Computed values

| Formula | Functional | Result |
|---|---|---|
| NV defect (q = −1) in 3C-SiC with one Sn atom in a back position and strain components of −2%, +2% and −2% | VASP (PBE) | zero-field splitting D 1415 MHz; rhombic zero-field splitting parameter E 144 MHz; A_iso(¹³C, C1) 62.0 MHz; anisotropic component b of the hyperfine interaction with ¹³C at C1 21.6 MHz |
| NV⁻ defect with cap-site Si and side-site Si in diamond strained by (+1%, +0.5%, 0%) | Our DFT code (PBE, 216 sites) | zero-field splitting D 2182 MHz; rhombic zero-field splitting parameter E 43.9 MHz; anisotropic component b of the hyperfine interaction with ¹³C at C1 22.1 MHz |